Relaxed structures from a DFT study of P on Ge's site next to Sb on Ge's site in Ge (Fd-3m); at the measured lattice

They can include metastable forms, forms that only their symmetry keeps from distorting, and reference structures, such as a clean host or a free molecule. Many lattices were held, and may come from another functional. Learned potentials proposed many of the starting structures, and made any amorphous part.

A supercell with the defect (62 Ge, 1 P and 1 Sb atoms), relaxed in r2SCAN:
64
Lattice="-11.3141 0.0001 0 -0.0001 11.3155 0 0 0 -11.3156" pbc="T T T"
Ge -10.564 0.698 -10.565
Ge -4.967 0.73 -10.61
Ge -7.79 3.521 -10.602
Ge -2.155 3.562 -10.629
Ge -10.608 6.364 -10.591
Ge -4.922 6.393 -10.609
Ge -7.795 9.196 -10.61
Ge -2.091 9.185 -10.601
Ge -6.387 2.109 -9.179
Ge -0.743 2.132 -9.23
Ge -9.187 4.95 -9.194
Ge -3.536 4.965 -9.184
Ge -0.733 7.734 -9.151
Ge -6.359 7.797 -9.211
Ge -3.51 10.652 -9.225
Ge -9.159 10.61 -9.15
Ge -2.108 0.714 -7.775
Ge -10.607 3.518 -7.8
Ge -4.967 3.54 -7.799
Ge -7.766 6.372 -7.786
Ge -10.609 9.177 -7.782
Ge -4.922 9.194 -7.808
Ge -7.752 0.684 -7.73
Ge -2.112 6.324 -7.738
Ge -9.192 2.113 -6.374
Ge -3.545 2.133 -6.389
Ge -6.363 4.955 -6.369
Ge -9.188 7.78 -6.366
Ge -3.537 7.77 -6.378
Ge -6.335 10.591 -6.351
Ge -0.692 10.607 -6.368
Ge -0.687 4.927 -6.342
Ge -4.975 0.741 -4.971
Ge -2.149 3.545 -4.96
Ge -7.811 3.555 -4.97
Ge -4.965 6.383 -4.955
Ge -2.155 9.215 -4.976
Ge -10.621 0.726 -4.949
Ge -10.606 6.385 -4.934
Ge -7.79 9.187 -4.936
Ge -6.395 2.145 -3.559
Ge -0.734 2.146 -3.562
Ge -3.597 10.621 -3.592
Ge -9.191 4.961 -3.526
Ge -3.543 4.974 -3.546
Ge -6.387 7.764 -3.524
Ge -0.743 7.814 -3.547
Ge -9.202 10.634 -3.528
Ge -4.977 3.558 -2.156
Ge -7.763 0.708 -2.121
Ge -10.622 3.534 -2.142
Ge -7.753 6.316 -2.097
Ge -2.107 6.36 -2.128
Ge -10.564 9.149 -2.114
Ge -4.968 9.195 -2.147
Sb -1.989 0.504 -1.915
Ge -3.511 7.811 -0.751
Ge -9.204 2.114 -0.733
Ge -3.599 2.18 -0.719
Ge -6.336 4.937 -0.69
Ge -0.692 4.952 -0.706
Ge -9.161 7.736 -0.708
Ge -6.358 10.601 -0.701
P -11.308 9.94 -0.041

A supercell with the defect (62 Ge, 1 P and 1 Sb atoms), relaxed in HSE06:
64
Lattice="-11.3141 0.0001 0 -0.0001 11.3155 0 0 0 -11.3156" pbc="T T T"
Ge -10.567 0.698 -10.568
Ge -4.967 0.728 -10.611
Ge -7.786 3.528 -10.604
Ge -2.153 3.556 -10.627
Ge -10.611 6.368 -10.596
Ge -4.926 6.392 -10.609
Ge -7.796 9.195 -10.609
Ge -2.09 9.193 -10.608
Ge -6.382 2.115 -9.182
Ge -0.742 2.128 -9.226
Ge -9.191 4.952 -9.198
Ge -3.536 4.964 -9.188
Ge -0.734 7.741 -9.157
Ge -6.363 7.793 -9.207
Ge -9.16 10.613 -9.152
Ge -3.513 10.649 -9.226
Ge -2.113 0.712 -7.774
Ge -10.609 3.522 -7.798
Ge -4.962 3.541 -7.794
Ge -7.773 6.369 -7.783
Ge -10.612 9.181 -7.784
Ge -4.926 9.194 -7.806
Ge -7.754 0.692 -7.733
Ge -2.116 6.329 -7.743
Ge -9.193 2.117 -6.373
Ge -3.541 2.133 -6.384
Ge -6.365 4.954 -6.369
Ge -9.192 7.784 -6.367
Ge -3.537 7.773 -6.377
Ge -6.335 10.599 -6.356
Ge -0.696 10.607 -6.367
Ge -0.693 4.931 -6.346
Ge -4.972 0.739 -4.968
Ge -2.141 3.538 -4.953
Ge -7.807 3.551 -4.966
Ge -4.962 6.378 -4.955
Ge -2.152 9.212 -4.971
Ge -10.62 0.721 -4.949
Ge -10.609 6.384 -4.937
Ge -7.786 9.189 -4.942
Ge -6.392 2.14 -3.555
Ge -0.73 2.137 -3.553
Ge -3.592 10.62 -3.587
Ge -9.193 4.959 -3.531
Ge -3.54 4.969 -3.546
Ge -6.382 7.767 -3.53
Ge -0.742 7.811 -3.543
Ge -9.2 10.631 -3.531
Ge -4.973 3.554 -2.154
Ge -7.767 0.707 -2.121
Ge -10.621 3.534 -2.138
Ge -7.755 6.32 -2.106
Ge -2.113 6.36 -2.126
Ge -10.567 9.153 -2.113
Ge -4.967 9.196 -2.144
Sb -1.987 0.498 -1.909
Ge -9.201 2.117 -0.73
Ge -3.594 2.175 -0.718
Ge -6.336 4.942 -0.698
Ge -0.696 4.952 -0.706
Ge -9.162 7.738 -0.711
Ge -3.514 7.812 -0.749
Ge -6.362 10.603 -0.702
P -11.292 9.927 -0.027

A supercell with the defect (62 Ge, 1 P and 1 Sb atoms), relaxed in PBEsol:
64
Lattice="-11.3141 0.0001 0 -0.0001 11.3155 0 0 0 -11.3156" pbc="T T T"
Ge -10.573 0.709 -10.567
Ge -4.97 0.735 -10.608
Ge -7.787 3.532 -10.602
Ge -2.162 3.566 -10.631
Ge -10.611 6.373 -10.592
Ge -4.926 6.398 -10.607
Ge -7.806 9.201 -10.615
Ge -2.106 9.217 -10.632
Ge -6.387 2.117 -9.181
Ge -0.753 2.139 -9.229
Ge -9.19 4.956 -9.195
Ge -3.54 4.97 -9.185
Ge -6.372 7.798 -9.213
Ge -0.744 7.753 -9.17
Ge -9.164 10.619 -9.151
Ge -3.515 10.66 -9.223
Ge -2.104 0.71 -7.77
Ge -10.61 3.522 -7.801
Ge -4.961 3.538 -7.795
Ge -7.766 6.367 -7.781
Ge -10.612 9.178 -7.79
Ge -4.927 9.192 -7.813
Ge -7.751 0.69 -7.726
Ge -2.111 6.33 -7.743
Ge -9.196 2.116 -6.374
Ge -3.538 2.13 -6.385
Ge -6.358 4.95 -6.365
Ge -9.191 7.782 -6.372
Ge -3.541 7.771 -6.382
Ge -6.326 10.597 -6.352
Ge -0.686 10.604 -6.365
Ge -0.69 4.926 -6.341
Ge -4.97 0.744 -4.962
Ge -7.815 3.556 -4.97
Ge -4.959 6.378 -4.952
Ge -2.161 9.217 -4.98
Ge -10.619 0.723 -4.943
Ge -2.142 3.532 -4.947
Ge -10.609 6.386 -4.938
Ge -7.786 9.187 -4.947
Ge -6.402 2.143 -3.559
Ge -0.753 7.812 -3.555
Ge -3.584 10.624 -3.58
Ge -0.738 2.121 -3.537
Ge -9.195 4.961 -3.529
Ge -3.536 4.969 -3.543
Ge -6.387 7.765 -3.532
Ge -9.194 10.63 -3.532
Ge -4.973 3.548 -2.16
Ge -4.97 9.194 -2.152
Ge -7.761 0.703 -2.116
Ge -10.62 3.528 -2.14
Ge -7.752 6.314 -2.103
Ge -2.104 6.356 -2.123
Ge -10.573 9.151 -2.127
Sb -1.963 0.455 -1.863
Ge -3.517 7.809 -0.759
Ge -9.196 2.118 -0.729
Ge -3.588 2.17 -0.722
Ge -6.327 4.939 -0.696
Ge -0.686 4.949 -0.703
Ge -9.166 7.739 -0.716
Ge -6.354 10.599 -0.699
P -11.274 9.91 -0.013

A supercell with the defect (62 Ge, 1 P and 1 Sb atoms), relaxed in RPBE:
64
Lattice="-11.3141 0.0001 0 -0.0001 11.3155 0 0 0 -11.3156" pbc="T T T"
Ge -10.574 0.708 -10.572
Ge -4.97 0.741 -10.612
Ge -7.791 3.533 -10.605
Ge -2.165 3.564 -10.636
Ge -10.614 6.378 -10.592
Ge -4.922 6.402 -10.607
Ge -7.807 9.201 -10.614
Ge -2.107 9.222 -10.638
Ge -6.393 2.117 -9.182
Ge -0.757 2.136 -9.234
Ge -9.192 4.959 -9.196
Ge -3.539 4.969 -9.185
Ge -6.373 7.798 -9.213
Ge -0.757 7.751 -9.167
Ge -3.516 10.666 -9.226
Ge -9.159 10.623 -9.146
Ge -2.103 0.71 -7.769
Ge -10.61 3.518 -7.807
Ge -4.964 3.539 -7.799
Ge -7.766 6.367 -7.781
Ge -10.615 9.177 -7.796
Ge -4.922 9.193 -7.818
Ge -7.743 0.688 -7.718
Ge -2.11 6.321 -7.734
Ge -9.198 2.114 -6.375
Ge -3.54 2.133 -6.39
Ge -6.359 4.951 -6.365
Ge -9.194 7.783 -6.374
Ge -3.54 7.772 -6.381
Ge -0.685 10.603 -6.365
Ge -0.683 4.92 -6.335
Ge -6.316 10.592 -6.346
Ge -4.964 0.75 -4.958
Ge -7.819 3.558 -4.972
Ge -4.963 6.382 -4.953
Ge -2.164 9.222 -4.978
Ge -10.624 0.728 -4.942
Ge -2.146 3.531 -4.946
Ge -10.609 6.391 -4.934
Ge -7.79 9.19 -4.948
Ge -6.406 2.145 -3.561
Ge -0.757 7.816 -3.553
Ge -3.575 10.637 -3.57
Ge -0.754 2.114 -3.53
Ge -9.197 4.962 -3.527
Ge -3.538 4.974 -3.545
Ge -6.392 7.766 -3.532
Ge -9.197 10.636 -3.532
Ge -4.968 3.545 -2.166
Ge -4.971 9.198 -2.158
Ge -7.76 0.703 -2.116
Ge -10.625 3.527 -2.145
Ge -7.744 6.305 -2.101
Ge -2.103 6.355 -2.123
Ge -10.574 9.155 -2.127
Sb -1.94 0.434 -1.842
Ge -3.518 7.812 -0.765
Ge -9.199 2.119 -0.735
Ge -3.58 2.16 -0.734
Ge -6.318 4.932 -0.691
Ge -0.685 4.949 -0.702
Ge -9.162 7.734 -0.721
Ge -6.354 10.598 -0.697
P -11.263 9.899 -0.003
